First-principles data

We ran DFT-LDA on ordered Sn0.5Ge0.5 (11-20) (R-3m) (8.6 Å thick hydrogen-passivated film) and found that its electron affinity χ is 4.18 eV.
We ran RPBE+D3(BJ) on the (001) surface of CsAgCl2 (Cmcm) (5.8 Å film) and found that its electron affinity χ is 2.37 eV.
We ran optB88-vdW on zinc metastannate (001) (C2/m) (d_slab = 6.0 Å) and found that its electron affinity χ is 5.84 eV.
We ran r²SCAN on the (010) surface of SiGe2N4 (P21/m) (4.5 Å film) and found that its electron affinity χ is 5.37 eV.